| formula | symmetry | functional | direct absorption edge (α = 1 μm⁻¹) [eV] | computed onset energy in excess of the band gap E$_{g}$ [eV] | direct absorption edge (α = 10 μm⁻¹) [eV] | α$_{dir}$(589 nm) [per μm] | ideal PCE at 0.5 μm absorber thickness (direct transitions only) [%] |
|---|---|---|---|---|---|---|---|
| C$_{10}$H$_{13}$NO$_{2}$S | P$\bar{1}$ | r2SCAN+rVV10 shifted to the HSE06 gap | 5.06 | 0.09 | 5.12 | 0.00 | 0.0 |